We ran HSE06 + spin-orbit coupling on SnSb₂Te₄ (R-3m, #166) and found that its intrinsic carrier concentration at 300 K is 7.2e+16 per cm³, its intrinsic carrier concentration at 600 K is 1.8e+18 per cm³ and its intrinsic carrier concentration at 900 K is 9.7e+18 per cm³. We ran r²SCAN + spin-orbit coupling on ordered HgSe₀.₇₅S₀.₂₅ (Pmn2₁, #31) (remark: The undoped crystal's own electrons and holes change the coefficient by 10 μV/K or more up to 10¹⁹ per cm³ at 300 K, up to 10²⁰ at 600 K and up to 10²⁰ at 900 K, and the second set's often at heavier doping and lower temperature too. Those values, of which some even have their sign reversed, hang on the gap, and on giving electrons and holes the same relaxation time. r2SCAN usually makes a gap too narrow. HSE06 gives these bands a gap of 0.01 eV) and found that its intrinsic carrier concentration at 300 K is 2.6e+18 per cm³, its intrinsic carrier concentration at 600 K is 8.3e+18 per cm³ and its intrinsic carrier concentration at 900 K is 1.7e+19 per cm³. We ran r²SCAN + spin-orbit coupling on ZnInAsTe (R3m, #160) (remark: The undoped crystal's own electrons and holes change the coefficient by 10 μV/K or more up to 10¹⁸ per cm³ at 600 K and up to 10¹⁹ at 900 K, and the second set's often at heavier doping and lower temperature too. Those values hang on the gap, and on giving electrons and holes the same relaxation time. r2SCAN usually makes a gap too narrow. HSE06 gives these bands a gap of 0.81 eV) and found that its intrinsic carrier concentration at 300 K is 1.4e+14 per cm³, its intrinsic carrier concentration at 600 K is 5.5e+16 per cm³ and its intrinsic carrier concentration at 900 K is 5.7e+17 per cm³. When D022 VAl₃ is calculated with HSE06 + spin-orbit coupling, the intrinsic carrier concentration at 300 K is 1.3e+20 per cm³, the intrinsic carrier concentration at 600 K is 2.3e+20 per cm³ and the intrinsic carrier concentration at 900 K is 3.4e+20 per cm³. When half-Heusler NbIrGe (F-43m, #216) is calculated with r²SCAN + spin-orbit coupling (remark: The undoped crystal's own electrons and holes change the coefficient by 10 μV/K or more up to 10¹⁹ per cm³ at 900 K, and the second set's often at heavier doping and lower temperature too. Those values hang on the gap, and on giving electrons and holes the same relaxation time. HSE06 gives these bands a gap of 1.27 eV), the intrinsic carrier concentration at 600 K is 3.8e+16 per cm³ and the intrinsic carrier concentration at 900 K is 1.1e+18 per cm³. We ran r²SCAN + spin-orbit coupling on orthorhombic Ba₂In₂O₅ and found that its intrinsic carrier concentration at 900 K is 7.7e+15 per cm³. We ran HSE06 + spin-orbit coupling on Zr2SeS3 (C2/m) and found that its intrinsic carrier concentration at 600 K is 4.4e+14 per cm³ and its intrinsic carrier concentration at 900 K is 5.8e+16 per cm³. When Ba₈Bi₄H₂O (I4/mmm, #139) is calculated with r²SCAN + spin-orbit coupling (remark: The undoped crystal's own electrons and holes change the coefficient by 10 μV/K or more up to 10¹⁸ per cm³ at 600 K and up to 10¹⁹ at 900 K, and the second set's often at heavier doping and lower temperature too. Those values hang on the gap, and on giving electrons and holes the same relaxation time. r2SCAN usually makes a gap too narrow. HSE06 gives these bands a gap of 0.47 eV), the intrinsic carrier concentration at 300 K is 4.7e+15 per cm³, the intrinsic carrier concentration at 600 K is 5.9e+17 per cm³ and the intrinsic carrier concentration at 900 K is 4.5e+18 per cm³. We ran HSE06 + spin-orbit coupling on Ag₅(PO₄)Te (P4/nmm, #129) and found that its intrinsic carrier concentration at 900 K is 1.3e+16 per cm³. We ran HSE06 + spin-orbit coupling on Te₂Se (P6₃mc, #186) and found that its intrinsic carrier concentration at 300 K is 4.1e+15 per cm³, its intrinsic carrier concentration at 600 K is 8.2e+17 per cm³ and its intrinsic carrier concentration at 900 K is 7e+18 per cm³. When InSbTe₃ (P2₁/m, #11) is calculated with r²SCAN + spin-orbit coupling (remark: The undoped crystal's own electrons and holes change the coefficient by 10 μV/K or more up to 10²⁰ per cm³ at 300 K, up to 10²¹ at 600 K and up to 10²¹ at 900 K, and the second set's often at heavier doping and lower temperature too. Those values, of which some even have their sign reversed, hang on the overlap, and on giving electrons and holes the same relaxation time. r2SCAN can close a real gap. HSE06 gives these bands no gap), the intrinsic carrier concentration at 300 K is 6.3e+19 per cm³, the intrinsic carrier concentration at 600 K is 1.2e+20 per cm³ and the intrinsic carrier concentration at 900 K is 2e+20 per cm³. We ran r²SCAN + spin-orbit coupling on ordered Ga₀.₇₅Al₀.₂₅P (I-42m, #121) and found that its intrinsic carrier concentration at 900 K is 1.2e+15 per cm³.